monoclinic La3Sc2Se7 (C2/m)
functional: r2SCAN+rVV10
Im ε_inter at ħω = 3 eV: 5.6
Im ε_inter at ħω = 5 eV: 9.1